| Compound | Symmetry | Functional | Bulk modulus [GPa] |
|---|---|---|---|
| Tl4Al3Si3O12F | P-43n | r2SCAN | 74 |
| AlBeSr2 | R3m | r2SCAN+rVV10 | 21 |
| Ir2TaYSb2 | Pmn2_1 | r2SCAN | 144 |
| TaTiMgN3 | P6_3mc | r2SCAN | 260 |
| ordered In0.2Al0.8As | C222_1 | r2SCAN+rVV10 | 74 |
| CuPd4H2 | I4/m | r2SCAN | 162 |
| GaCdAsS | Pmn2_1 | r2SCAN+rVV10 | 68 |
| Pt5Mg5Sb | P3m1 | r2SCAN+rVV10 | 124 |
| AlV3B8 | P-6m2 | r2SCAN | 222 |
| BiScS3 | P21/m | r2SCAN+rVV10 | 38 |
| IrCaSi2P | I4mm | PBEsol | 121 |
| GaZn5 | P-62m | PBEsol | 79 |
| InZn3PS3 | R3m | r2SCAN+rVV10 | 75 |
| AlBa2SbTe5 | Pnma | r2SCAN+rVV10 | 26 |
| Cs2SiO2F2 | Pnma | r2SCAN | 25 |
| Sn4Tl | R-3m | r2SCAN | 30 |
| Tl6Ti2O7 | C2/m | r2SCAN+rVV10 | 26 |
| CuSbSe | Pnma | r2SCAN+rVV10 | 61 |
| Sn4In17Mg4Y5N30 | P3 | r2SCAN | 132 |
| TiMo3N | P4/nmm | r2SCAN | 263 |
| HfPd2S6 | P-3m1 | r2SCAN+rVV10 | 41 |
| VMnSiO4 | Imma | r2SCAN+U | 195 |
| Hf2Sr3O7 | Cmc2_1 | r2SCAN | 143 |
| Fe2P-type dimanganese phosphide | - | r2SCAN | 111 |